[HSE06 ΔSCF on r2SCAN+rVV10 geometries] α-cristobalite SiO2(101) surface with 4.9 single silanol groups per nm², Sb atom (in C2H7NOSb; bonded to O and N, and to O of the surface) of the adsorbed product of the step O-Sb(NMe2)2* + H2O → O-Sb(NMe2)(OH)* + HNMe2 (earlier: Sb(NMe2)3 binds at O-H and loses NMe2 as HNMe2), surface concentration Γ = 0.61 nm⁻² (remark: not checked against measurements; the product may have lower forms; less sure, as electrons probably drifted into a level that the hole pulls down): core-level Sb 3d5/2 binding-energy shift (relative to Sb bonded to 3 N in gaseous Sb(NMe2)3) = 1.89 eV